DFT results

r2SCAN predicts that a (7 1 -2)-oriented Li2HgIn2S5 surface (Cm) has a surface energy γ of 0.51 J/m².
r2SCAN predicts that H at an interstitial site (H_i) in IrIn3 (Pnma) has a binding energy of a single interstitial H atom of -0.38 eV, an excess volume of the cell with one added H atom over the pristine cell of 5.3 Å³ and a total magnetic moment of the cell with one extra H atom relative to the pristine cell of 0.00 Bohr magnetons.
r2SCAN gives the neutral Ca vacancy (V_Ca) in Ca2Mg2PtAs3 (P63/mmc) (Ca-rich growth conditions) a formation energy of 4.85 eV.
r²SCAN+U gives KNaBaCu4O8 (Amm2) an enthalpy of formation of -1.25 eV per atom.
r²SCAN+rVV10 predicts that CuAlBr4 (P-42c) has a self-trapped hole (STH) binding energy of 0.01 eV and a separation between the STH level and the top of the valence band of 0.23 eV.
HSE06 (on a learned potential's structures, which DFT didn't relax again where its forces were small, with any size correction from that potential's own relaxations, and in HSE06's lattice) predicts that Ac2FeAlO6 (R-3) (ion: H, by: interstitial, directions: 3) has a 3D migration barrier of interstitial H (HSE06) of 0.35 eV.
r2SCAN gives a (2 0 1)-oriented Os3Ir surface (Pmmn) a surface energy γ of 3.49 J/m².
r2SCAN gives Au12As (R-3) a magnetic moment of 0.00 μB/atom.
r2SCAN gives Ba5Sn2O9 (C2) a magnetic moment of 0.00 μB/atom.
PBEsol predicts that Nb11MnSi24 (C222) has a shear modulus G of 146 GPa and a Young's modulus E of 348 GPa.
r2SCAN predicts that BaLuGaO4 (Pnma) has an ion-clamped dielectric constant (r²SCAN) of 3.37.
HSEsol gives Sc2Th3N6 (R-3c) a calculated E_g of 2.34 eV.
HSE06 predicts that CaMgAl2Sn2N6 (Cm) has a magnetic moment of 0.00 μB/atom.
r2SCAN gives BaLaHf2N4 (P4mm) a density ρ of 8.42 g cm⁻³, a cohesive energy (E_coh) of 6.30 eV per atom and a total density of states (TDOS) at E_F of 0.385 per eV per atom.
r2SCAN predicts that Ba4As2Te (I-42d) has a magnetic moment of 0.00 μB/atom.
r²SCAN, for its lowest face predicts that La4Ni3Ir (Pmm2) has a surface formation energy per unit area of 0.62 J/m² and a work function of 2.34 eV.
r2SCAN gives SrTe2O7 (Imma) a calculated E_g of 1.72 eV.
HSE06 predicts that rock-salt MgS (Fm-3m) has a calculated E_g of 3.81 eV.
r²SCAN+rVV10 predicts that K2MgSiTe2Se2 (P-421m) has a shear modulus G of 14 GPa and a Young's modulus E of 35 GPa.
r2SCAN gives the neutral La vacancy (V_La) in Cs11La13N2Se3S20 (P1) (La-rich growth conditions) a formation energy of 4.15 eV.
HSE06 gives MgZn2Be3S6 (Pc) a calculated direct gap E_g^dir of 4.74 eV.
r2SCAN predicts that Sc3TiC2 (P-4m2) has an enthalpy of formation of -0.59 eV per atom.
r²SCAN+rVV10 predicts that a (0 1 1)-oriented ZnTiN2 surface (Pm) (remark: may be polar) has a surface energy γ of 1.97 J/m².
r²SCAN+rVV10 gives Na4CuSc2In3ZrS12 (P21/m) an enthalpy of formation of -1.42 eV per atom.